ferroelectric Pca2_1 Hf0.5Zr0.5O2(001) film sandwiched between O-terminated IrO2(100) electrodes under short-circuit conditions, 8 cation planes thick, ordered alloy, rutile IrO2 strained to fit the film, abrupt single-domain model, polarization counted from cubic fluorite, polarized from bottom to top, with one O vacancy in the outermost layer at the bottom interface, one per 79 Å², neutral cell | r2SCAN+rVV10 (remark: not checked against measurements; the film became distorted at an interface) | Bader electron transfer from the defect to the bottom electrode atoms 0.72 | number of electrons accepted from the defect by the atoms of the top electrode itself, from Bader charge analysis 0.13
a shorted capacitor of polar (Pca21) Hf0.5Zr0.5O2 (001) between Co-ended CoSi2(001) electrodes, 8 cation planes thick, ordered alloy, fluorite-type CoSi2 strained to fit the film, abrupt single-domain model, polarization counted from cubic fluorite, polarized from bottom to top, with one O moved from the film's outermost layer into the electrode at the bottom interface, one per 53 Å², neutral cell | r2SCAN+rVV10 (remark: not checked against measurements; the electrode is strained by up to 5.1%) | Bader electron transfer from the defect to the bottom electrode atoms -0.96 | number of electrons accepted from the defect by the atoms of the top electrode itself, from Bader charge analysis 0.25 | Bader charge of the moved O -1.54 e | depth of the moved O past the electrode's first metal plane 1.12 Å